DFT results

When Rb$_4$Hg$_2$O (C2/m) is calculated with HISS, the calculated bandgap is 0.00 eV. When a Ru atom occupying an Y lattice site (RuY) (site 1 of 2) in C-type yttrium oxide (1-in-16 replacement) is calculated with LAK (remark: doubtful: it includes the strain energy of another functional's geometry), the substitution energy is 8.03 eV. We ran r2SCAN+SOC on the (010) surface plane of Zr$_2$AlSi$_2$ (C2/c) (10.4 Å thick layer) (remark: doubtful: it includes the strain energy of another functional's geometry) and found that its specific surface energy is 1.70 J m⁻². We ran DFT (r2SCAN) on H substituting for O (site 3 of 4) in SrLaTi2O6 (Pmn21) (1 in 24) and found that its substitution energy is 5.46 eV. We ran DFT-PBEsol on a vanadium-for-W substitution in Sr2CoWO6 (strontium cobalt tungstate) (P21/c, No. 14) (substituted fraction x = 1/4) and found that its N(E) within ~0.4 eV of E$_F$ is 0.364 states/eV per atom, its near-E$_F$ spin polarization is -72.11 %, its net spin magnetic moment per cell is 12.95 μB and its highest spin moment of any atom is 2.668 μB. We ran r2SCAN+SOC on LiTaIrAl (F-43m) and found that its electron effective mass is 0.34 m₀. We ran SevenNet-l3i5 (machine-learned potential) on TaNb4Mo5 (P4/mmm) and found that its bulk elastic modulus is 222 GPa. When a neutral Mg-on-Sc antisite defect (MgSc) in MgSc$_2$CSb (P4/mmm) (30-site supercell) is calculated with MS-PBEl, the N(E) within ~0.4 eV of E$_F$ is 0.365 states/eV per atom. We ran DFT-PBEsol on the (10-10) surface plane of ScHfP$_2$ (R-3m) (10.6 Å thick layer) and found that its specific surface energy is 2.21 J m⁻². We ran r2SCAN+rVV10 on the (110) surface plane of MgIr$_4$ (I4/m) (4.3 Å thick layer) and found that its specific surface energy is 3.10 J m⁻². We ran DFT (r2SCAN) on the (11-20) surface of In2GaNSb2 (P3m1) (10.3 Å film) and found that its specific surface energy is 0.13 J m⁻². We ran HISS on Hf$_3$NbN$_4$ (R-3m) and found that its N(E) within ~0.2 eV of E$_F$ is 0.286 states/eV per atom. When Ag$_3$GeTe$_4$ (Pmn2$_1$) is calculated with DFT-PBEsol, the mean atomic volume is 29.9 Å³ per atom. We ran DFT-PBEsol on neutral Xe at an interstitial site ($\mathrm{Xe_{i}}$) in MgIn$_2$SnO$_6$ (R3) (40-atom cell, μ$_i$ = μ$_i$(pure element)) and found that its E$_{form}$ is 9.13 eV. When Ti$_2$V$_6$C$_4$As$_3$P (Cm) is calculated with hybrid DFT (HSE06), the calculated bandgap is 0.00 eV. When Si3Ge2C (Cmc21) is calculated with DFT (r2SCAN), the bulk elastic modulus is 117 GPa.